Calculated properties

Calculations on Au incorporated on the Pb sublattice in tetragonal PbTiO3 in P4mm with r²SCAN yield a nearest-neighbour distance d_NN of Au (neighbour: O), charge +1 of 1.98 Å and a displacement of Au from the lattice site in charge state +1 of 1.35 Å. With DD-RSH-CAM, we obtain for Au incorporated on the Si sublattice in HfSiO4 in I4_1/amd a nearest-neighbour distance d_NN of Au (neighbour: O), charge +1 of 1.89 Å, a displacement of Au from the lattice site in charge state +1 of 0.90 Å, a nearest-neighbour distance d_NN of Au (neighbour: O), charge 0 of 1.87 Å, a displacement of Au from the lattice site in charge state 0 of 0.44 Å, a nearest-neighbour distance d_NN of Au (neighbour: O), charge -1 of 1.93 Å and a displacement of Au from the lattice site in charge state -1 of 0.01 Å. With DD-RSH-CAM, we obtain for Au incorporated on the Be sublattice in wurtzite BeO a nearest-neighbour distance d_NN of Au (neighbour: O), charge 0 of 2.02 Å, a displacement of Au from the lattice site in charge state 0 of 0.10 Å, a nearest-neighbour distance d_NN of Au (neighbour: O), charge -1 of 2.07 Å, a displacement of Au from the lattice site in charge state -1 of 0.09 Å, a nearest-neighbour distance d_NN of Au (neighbour: Be), charge -3 of 2.18 Å and a displacement of Au from the lattice site in charge state -3 of 0.12 Å.